Simulation summary

Formula & Space group & Method & Remark & B_0 [GPa] \\
\hline
monoclinic Hg2Zn2S3Te & Cm & SevenNet-l3i5 (machine-learned potential) & - & 51 \\
NiMoF6 & R-3 & MACE-MPA-0 (machine-learned potential) & - & 25 \\
Au5AsS4 & P-1 & PET-OMat-S (machine-learned potential) & doubtful: it relaxed to a cell whose proportions differ from the given one's by over 8% & 39 \\
tetragonal rubidium cadmium tin telluride Rb2CdSnTe4 & I-42m & r2SCAN & - & 17 \\